DFT results

PET-OMat-S (machine-learned potential) run on monoclinic TiTaV2C4 (space group C2/m, no. 12) finished: volume per atom = 9.9 Å³ per atom
r2SCAN+D4 run on trigonal Al8Te3Se3S2 (space group P3m1, no. 156) finished: CBM effective mass = 0.54 mₑ
r2SCAN meta-GGA run on rhombohedral elemental bismuth, under biaxial strain of -1.5% in the (0001) plane, other dimensions fixed finished: lowest zone-centre optic mode frequency (negative when imaginary) = 90.63 1/cm
r2SCAN meta-GGA run on tetragonal Ga3Ag3TaY (space group P-4m2, no. 115), +1% equibiaxial strain in (110) finished: volume per atom = 18.6 Å³ per atom
DFT (PBEsol) run on cubic NiPdSi (space group F-43m, no. 216) finished: lowest zone-centre optic mode frequency (negative when imaginary) = 217.1 1/cm
DFT-LDA run on trigonal indium sesquioxide (space group P-3m1, no. 164) finished: calculated band gap = 0.66 eV; vs experimental value: In2O3 (cubic bixbyite, Ia-3): band gap = 2.9 eV (indirect)
DFT (PBEsol) run on GeSi5N8 (space group Pm), +2.25% biaxial strain in the (001) plane finished: volume per atom = 11.1 Å³ per atom
PET-OMat-S (machine-learned potential) run on tetragonal SnSi2Ge3 (space group I-4m2, no. 119), +3% equibiaxial strain in (001) finished: energy relative to the unstrained structure = 12.87 meV/atom, mean in-plane stress (negative in compression) = 2.770 GPa